First-principles data

delta-TiH2; GGA-PBEsol; magnetization M 0.00 μB/atom
rhombohedral barium bismuth tantalum oxide (Ba2BiTaO6) (R-3); r²SCAN+rVV10; magnetization M 0.00 μB/atom
tetragonal Cs2ZrI2Cl4 (I4/mmm); r²SCAN+rVV10; magnetization M 0.00 μB/atom
triclinic yttrium titanium molybdenum oxide (Y2Ti3MoO12) (P-1); r²SCAN; magnetization M 0.00 μB/atom
rhombohedral sodium osmium chloride (NaOsCl6) (R-3); r²SCAN+rVV10; magnetization M 0.00 μB/atom
tetragonal potassium strontium chloride (KSr2Cl5) (I4/mcm); r²SCAN+rVV10; magnetization M 0.00 μB/atom
orthorhombic Li2B2O5 (P2_12_12); r²SCAN+rVV10; magnetization M 0.00 μB/atom
tetragonal AlPS4 (I-4); optB86b-vdW; magnetization M 0.00 μB/atom
tetragonal SrPd2Be2 intermetallic (I4/mmm); r²SCAN; magnetization M 0.00 μB/atom
tetragonal lithium bismuth antimonide (LiBiSb2) (P4/mmm); r²SCAN+rVV10; magnetization M 0.00 μB/atom
tetragonal BaPtSn3 intermetallic (I4mm); r²SCAN; magnetization M 0.00 μB/atom
tetragonal tantalum germanide (Ta2Ge) (I4/mcm); r²SCAN+rVV10; magnetization M 0.00 μB/atom
trigonal indium gallium uranium oxide (InGaUO6) (P312); r²SCAN; magnetization M 0.00 μB/atom
ScCoAl5 (P4/mmm); GGA-PBEsol; magnetization M 0.00 μB/atom
orthorhombic CeNi4Ga intermetallic (Cmmm); GGA-PBEsol; magnetization M 0.00 μB/atom
monoclinic ordered Ba0.75Sr0.25Sn0.75Si0.25 (Cm); GGA-PBEsol; magnetization M 0.00 μB/atom
trigonal hafnium lead hydride (Hf2PbH2) (P-3m1); rev-vdW-DF2; magnetization M 0.00 μB/atom
monoclinic TlGeIBr2 (Cm); optB86b-vdW; magnetization M 0.00 μB/atom
orthorhombic Cd2PI (Pmc2_1); r²SCAN; magnetization M 0.00 μB/atom
VSbO4 (Cc); r²SCAN; magnetization M 0.00 μB/atom
orthorhombic copper zirconium sulfide (Cu2ZrS3) (Pmma); r²SCAN; magnetization M 0.00 μB/atom
tetragonal lithium radium chloride (LiRaCl3) (P4/mbm); r²SCAN+rVV10; magnetization M 0.00 μB/atom
AgSn2SbTe4 (Cmmm); r²SCAN+rVV10; magnetization M 0.00 μB/atom
tetragonal Bi3O2SCl3 (P4mm); r²SCAN+rVV10; magnetization M 0.00 μB/atom
orthorhombic terbium magnesium nickel hydride (TbMgNi4H4) (Pmn2_1); r²SCAN (remark: 4f moments left out); magnetization M 0.00 μB/atom
tetragonal thallium calcium fluoride (TlCa3F4) (P4/mmm); GGA-PBE; magnetization M 0.00 μB/atom
orthorhombic Mg2PBr (Pna2_1); r²SCAN+rVV10; magnetization M 0.00 μB/atom
tetragonal GaPBr4Cl4 (I-4); r²SCAN+rVV10; magnetization M 0.00 μB/atom
Sm3(BO3)S3 (P-1); r²SCAN+rVV10 (remark: 4f moments left out); magnetization M 0.00 μB/atom
tetragonal lithium thallium sulfide (LiTlS2) (I4/mcm); r²SCAN; magnetization M 0.00 μB/atom
SiHF (Pnma); r²SCAN+rVV10; magnetization M 0.00 μB/atom
tetragonal strontium magnesium sulfide (SrMgS4) (I422); HSE06+D3; magnetization M 0.00 μB/atom